We ran r2SCAN on Al2 C1 S1 [I-42d, tetragonal] and found that its mean Bader effective charge Q_B of Al is 2.33 e, its mean Bader effective charge Q_B of C is -2.97 e and its mean Bader effective charge Q_B of S is -1.70 e.
We ran r2SCAN on YCrGa5 intermetallic [P4/mmm, tetragonal] and found that its μ_Y is -0.04 Bohr magnetons and its μ_Cr is 2.84 Bohr magnetons.
When Sc2HfZrN4 [P2/m] is calculated with r2SCAN, the reflectance (λ = 450 nm) is 6 %, the reflectance (λ = 550 nm) is 71 %, the reflectance (λ = 633 nm) is 87 % and the reflectance (λ = 650 nm) is 88 %.
When Ge3 Sc1 Te6 [P21/m, monoclinic] is calculated with r2SCAN+rVV10, the D(E_F) is 0.16 per eV per atom.
We ran r2SCAN on Ba2Ag5GaAl4 intermetallic [Amm2, orthorhombic] and found that its absorption cross section per unit volume of a small sphere in water from 400 to 700 nm is 15 μm²/μm³ and its absorption cross section per unit volume of a small sphere in water from 700 to 1350 nm is 5.1 μm²/μm³.
We ran r2SCAN+U on Li3Mn2Cr2O8 (lithium manganese chromium oxide) [P-1, triclinic] and found that its ΔH_f is -2.2 eV atom⁻¹.
We ran r2SCAN on Er2Au2In intermetallic [P4/mbm, tetragonal] and found that its Au–Au nearest-neighbor distance is 2.87 Å, its closest Er–Au contact distance is 2.90 Å and its closest Au–In contact distance is 3.09 Å.
We ran r2SCAN on Ca1 K2 O12 P4 [I-4, tetragonal] and found that its ab-plane effective electron mass is 0.53 m_0 and its electron effective mass along [001] is 0.57 m_0.
When CaMg2Au2Zn2 [R-3m] is calculated with r2SCAN, the ΔH_f is -0.5 eV atom⁻¹.
When As1 Cs1 S4 Sr1 [P21/m, monoclinic] is calculated with r2SCAN+rVV10 shifted to the HSE06 gap, the lowest photon energy with direct absorption coefficient α_dir ≥ 1 μm⁻¹ is 3.40 eV, the calculated absorption onset energy minus bandgap is 0.23 eV, the lowest photon energy with direct absorption coefficient α_dir ≥ 10 μm⁻¹ is 4.05 eV, the direct absorption coefficient at 589 nm is 0.00 per μm and the photovoltaic efficiency limit of a 0.5 μm film from direct optical transitions is 1.8 %.
When MnTa2Se5 (manganese tantalum selenide) [Cmcm, orthorhombic] is calculated with r2SCAN+rVV10, the net magnetization is 0.20 T and the DOS spin polarization at E_F is -50 %.
We ran r2SCAN on BaTa8O14 (barium tantalum oxide) [Pbam, orthorhombic] and found that its mean Bader effective charge Q_B of Ba is 1.63 e, its mean Bader effective charge Q_B of Ta is 2.08 e and its mean Bader effective charge Q_B of O is -1.31 e.
When Ca4Tl3Sn [P4/mmm] is calculated with r2SCAN, the Fermi-level DOS including spin-orbit effects is 0.45 per eV per atom.
We ran r2SCAN+U on SrMo(BO3)2 [R-3] and found that its conduction-band effective mass is 2.80 m_0.
When Sr2Pd3Ga intermetallic [P63/mmc, hexagonal] is calculated with r2SCAN, the ΔH_f is -0.7 eV atom⁻¹.
When Ba3HfTa4O15 (barium hafnium tantalum oxide) [Pc, monoclinic] is calculated with r2SCAN, the hole effective mass along [100] is 1.2 m_0.
When Mg2NbPd9 intermetallic [P4/mmm, tetragonal] is calculated with r2SCAN, the Im ε_inter at ħω = 0.5 eV is 48, the Im ε_inter at ħω = 0.75 eV is 38, the Im ε_inter at ħω = 1 eV is 29, the Im ε_inter at ħω = 1.25 eV is 29, the Im ε_inter at ħω = 1.5 eV is 38 and the Im ε_inter at ħω = 2 eV is 33.
When tilasite (CaMg(AsO4)F) is calculated with r2SCAN, the mean Bader effective charge Q_B of Ca is 1.66 e, the mean Bader effective charge Q_B of Mg is 1.78 e, the mean Bader effective charge Q_B of As is 2.82 e, the mean Bader effective charge Q_B of O is -1.35 e and the mean Bader effective charge Q_B of F is -0.89 e.
We ran r2SCAN shifted to the HSE06 gap on RbKTcF6 [P-31c] and found that its lowest photon energy with direct absorption coefficient α_dir ≥ 1 μm⁻¹ is 5.94 eV, its calculated absorption onset energy minus bandgap is 1.50 eV, its lowest photon energy with direct absorption coefficient α_dir ≥ 10 μm⁻¹ is 7.15 eV, its direct absorption coefficient at 589 nm is 0.00 per μm and its photovoltaic efficiency limit of a 0.5 μm film from direct optical transitions is 0.0 %.
We ran r2SCAN on Sc6NiRu intermetallic [I4/mmm, tetragonal] and found that its μ_Ni is 0.63 Bohr magnetons and its μ_Ru is 0.21 Bohr magnetons.
We ran HSE06 on Cl2 Po2 Th1 [C2/m, monoclinic] and found that its calculated band-gap energy is 0.0 eV.
When Ba2GaWO6 (barium gallium tungsten oxide) [R-3m, rhombohedral] is calculated with r2SCAN+U, the ΔH_f is -2.6 eV atom⁻¹.
When SrMgAu2 intermetallic [Pnma, orthorhombic] is calculated with r2SCAN, the Sr 4d PDOS at E_F (states/eV/Sr atom) is 0.53 and the Au 5d PDOS at E_F (states/eV/Au atom) is 0.046.
When ScTi2Zn6 intermetallic [P6/mmm, hexagonal] is calculated with r2SCAN, the absorption cross section per unit volume of a small sphere in water from 400 to 700 nm is 19 μm²/μm³ and the absorption cross section per unit volume of a small sphere in water from 700 to 1350 nm is 5.3 μm²/μm³.
When Zr2FePtBi2 intermetallic [I-42d, tetragonal] is calculated with r2SCAN, the shear modulus is 56.2 GPa, the elastic modulus is 148 GPa, the Poisson ratio is 0.31, the D_calc is 11 g/cm3, the bulk modulus under hydrostatic loading is 131 GPa and the A_U is 0.16.
We ran r2SCAN+U+rVV10 shifted to the HSE06 gap on KAgCoBr4 (potassium silver cobalt bromide) [I-4, tetragonal] and found that its lowest photon energy with direct absorption coefficient α_dir ≥ 1 μm⁻¹ is 3.60 eV, its calculated absorption onset energy minus bandgap is 0.21 eV, its lowest photon energy with direct absorption coefficient α_dir ≥ 10 μm⁻¹ is 4.08 eV, its direct absorption coefficient at 589 nm is 0.00 per μm and its photovoltaic efficiency limit of a 0.5 μm film from direct optical transitions is 0.8 %.
We ran r2SCAN on Ca3Ga2Si3 (calcium gallium silicide) [Cmcm, orthorhombic] and found that its electric field gradient V_zz at Ga is -1.28 ×10²¹ V/m², its (V_xx − V_yy)/V_zz at the Ga site is 0.33, its size of the Ga NMR quadrupolar coupling C_Q is 5.31 MHz and its highest pure quadrupole resonance frequency of gallium is 2.70 MHz.
We ran r2SCAN+rVV10 on K4NpPu3S8 [R-3m] and found that its mean Bader basin volume V_Bader of K is 21.0 Å³, its mean Bader basin volume V_Bader of Np is 21.2 Å³, its mean Bader basin volume V_Bader of Pu is 20.9 Å³ and its mean Bader basin volume V_Bader of S is 32.7 Å³.
We ran r2SCAN+U on Cr1 O11 P4 [P21/c, monoclinic] and found that its conduction-band effective mass is 16.00 m_0.
When Au7Ga5 intermetallic [P-1, triclinic] is calculated with r2SCAN, the number of electrons in occupied 5d states per Au atom is 9.6, the Au 5d-band center vs. E_F (occupied states) is -4.83 eV, the number of electrons in occupied 4s states per Ga atom is 1.3, the Ga 4s-band center vs. E_F (occupied states) is -6.38 eV, the number of electrons in occupied 4p states per Ga atom is 2.2 and the Ga 4p-band center vs. E_F (occupied states) is -4.35 eV.
We ran r2SCAN on Ca3Pd2Zn2As4 (calcium palladium zinc arsenide) [P-3m1, trigonal] and found that its number of electrons in occupied 4p states per As atom is 4.5 and its As 4p-band center vs. E_F (occupied states) is -2.59 eV.
When C12H20N2NiO12 [P-1, triclinic] is calculated with r2SCAN+U+rVV10, the number of electrons in occupied 2p states per C atom is 2.5, the occupied C 2p band center relative to the valence band maximum is -5.24 eV, the number of electrons in occupied 2p states per O atom is 4.9 and the occupied O 2p band center relative to the valence band maximum is -3.62 eV.